Computed values

Q: What does LAK on r²SCAN geometries give for an O atom (neighbours Ga at 1.82 Å (which has 3 O), In at 2.18 Å (5 O), In at 2.18 Å (6 O); 3.13 Å from the defect) at an O vacancy (charge +1; the missing O was bonded to 3 In and 1 Ga; nearest metals In at 1.7 Å, Ga at 2.0 Å, In at 2.5 Å, In at 2.5 Å and Zn at 3.3 Å) in low-density amorphous structure of InGaZnO4 at 5.53 grams per cubic centimetre (remark: not checked against measurements; a learned potential made the glass; this form is never the stable one in HSE06)?
A: The Fermi contact coupling A_iso of ¹⁷O is -37.6 MHz, the oxygen-17 principal hyperfine parameter A of smallest magnitude is -26.3 MHz, the intermediate-magnitude principal component of the oxygen-17 hyperfine interaction is -26.6 MHz and the largest-magnitude ¹⁷O A-tensor principal component is -59.9 MHz.